Computed values

Calculations on Eu2Sc2CAs2 in P-6m2 with r²SCAN yield a magnetic moment of 2.00 μB per atom.